Q: What does r2SCAN give for tetragonal Co8MoNbRu4W2 (I4mm)?
A: The formation energy is 0.08 eV per atom.

Task: estimate the vdW-DF3-opt2 result for Sc2Mn2Ga2C (C2/m).
Answer: density of states within about 0.2 eV of the Fermi level 0.588 states/eV per atom